Computed values

We ran RPBE ΔSCF on r2SCAN+rVV10 geometries on a surface Ru atom (bonded to 6 Al and 4 Ru, and to Ru of the adsorbate; 0.1 Å above the adsorbate-free surface's top heavy atom; Ru-Al 2.53 to 2.63 Å, Ru-Ru 2.98 to 3.10 Å, Ru-adsorbate Ru 3.02 Å) beside intact adsorbed (benzene)(1,3-cyclohexadiene)ruthenium on pristine RuAl(110) (surface coverage 1.00 nm⁻²) (remark: its lab check passed, but had no case like this; partly dissociated, with a bond stretched by over 18%; at best metastable, as a reacted form is lower) and found that its core-level Ru 3d5/2 binding-energy shift (relative to the substrate's own line) is -0.03 eV. We ran PBEsol ΔSCF on r2SCAN+rVV10 geometries on a Ru atom (in a molecule with no bond to the surface; bonded to 10 C) of intact adsorbed Ru(EtCp)2 on hydroxylated monoclinic HfO2(-111), with 2.3 terminal OH and 2.3 bridging OH per nm² (coverage 0.76 per nm²) (remark: not checked against measurements; less sure for a transition metal in a compound) and found that its core-level Ru 3d5/2 binding-energy shift (relative to Ru bonded to 10 C in gaseous Ru(EtCp)2) is -0.34 eV. When a Ru atom (bonded to 2 O of the surface) of the adsorbed product of the step O-H* + O-Ru(C5H5)* → (O)2Ru* + CpH (earlier: RuCp2 binds at O-H and loses Cp as CpH) on amorphous SiO2 surface with OH at an areal density of 4.1 nm⁻² (surface coverage 0.69 nm⁻²) is calculated with PBEsol ΔSCF on r2SCAN+rVV10 geometries (remark: not checked against measurements; one small patch, and a learned potential made the glass; the surface is metastable, as it has a lower form; the product may have lower forms; less sure, as electrons probably drifted into a level that the hole pulls down; about the mean of a spin-split line; functionals disagree widely; less sure for a transition metal in a compound), the core-level Ru 3d5/2 binding-energy shift (relative to Ru bonded to 10 C in gaseous RuCp2) is 2.95 eV. We ran RPBE ΔSCF on r2SCAN+rVV10 geometries on a Ru atom (bonded to 3 Ti of the surface) of reacted RuO4 (split into Ru (on Ti) and 4 × O (on Ti)) on bare TiN(111), ending in Ti (surface coverage 1.08 nm⁻²) (remark: not checked against measurements; other products may be lower; less sure for a transition metal in a compound) and found that its core-level Ru 3d5/2 binding-energy shift (relative to Ru bonded to 4 O in gaseous RuO4, after adding the adsorbate-free surface's work function) is -11.55 eV.